K2CrPN4 in I-4 | DFT (r2SCAN) | E_form: -0.6 eV atom⁻¹
Pt-Cu-Sn compound Pt8Cu2Sn in C2/m | DFT (r2SCAN) | E_form: -0.2 eV atom⁻¹
Cs2CdSnCl6 in Fm-3m | r2SCAN+rVV10 | E_form: -1.8 eV atom⁻¹
La-Ir-Pd-In compound La2IrPd3In2 in P3m1 | DFT (r2SCAN) | E_form: -0.8 eV atom⁻¹
La8CuGe5 in I-4 | DFT (r2SCAN) | E_form: -0.8 eV atom⁻¹
barium zirconium sulfide BaZr4S8 in R-3m | r2SCAN+rVV10 | E_form: -2.0 eV atom⁻¹
scandium hafnium titanium nitride Sc2Hf3TiN6 in C2/m | DFT (r2SCAN) | E_form: -2.0 eV atom⁻¹
Al(HPO4)(H2PO4)·4H2O in P2_1 | r2SCAN+rVV10 | E_form: -1.7 eV atom⁻¹
barium titanium tantalum oxide Ba3TiTa2O9 in P-1 | r2SCAN+U | E_form: -3.4 eV atom⁻¹
TlAcGeS4 in P2_1/m | r2SCAN+rVV10 | E_form: -1.3 eV atom⁻¹
Co-Ni-Ir compound CoNiIr in Imm2 | DFT (r2SCAN) | E_form: 0.0 eV atom⁻¹
thulium oxyselenide (Tm2O2Se) in P-3m1 | DFT (r2SCAN) | E_form: -3.5 eV atom⁻¹
zirconium zinc telluride Zr6ZnTe2 in P-62m | DFT (r2SCAN) | E_form: -0.6 eV atom⁻¹
Y-In-Al-Sn compound Y2In2AlSn3 in Pmmm | DFT (r2SCAN) | E_form: -0.4 eV atom⁻¹
Rb4NpO5 in I4 | DFT (r2SCAN) | E_form: -2.3 eV atom⁻¹
CoNi2 in C2/m | DFT (r2SCAN) | E_form: 0.1 eV atom⁻¹